| compound | space group | method | remark | result |
|---|---|---|---|---|
| YClIBr | C2, monoclinic | DFT-LDA | - | ΔH_f -2.18 eV atom⁻¹ |
| CoNiHg2 | P4/mmm, tetragonal | HSE | - | calculated bandgap energy 0.00 eV |
| TaNb3C2P2 | P3m1, trigonal | DFT-LDA | - | mean density of states in a window of roughly ±0.2 eV centred on E_F 0.339 states/eV per atom |
| NiGa | Cmcm | MACE-MPA-0 (machine-learned potential) | without LO-TO splitting | highest optical phonon frequency at Γ 252 cm-1 |